## Y2Ti2O7 [C2/m], holes
r²SCAN + spin-orbit coupling results
Seebeck coefficient at 900 K (doping 1e+18 per cm³): 828 μV/K
Seebeck coefficient at 900 K (doping 1e+19 per cm³): 630 μV/K
Seebeck coefficient at 900 K (doping 1e+20 per cm³): 432 μV/K
Seebeck coefficient at 900 K (doping 1e+21 per cm³): 242 μV/K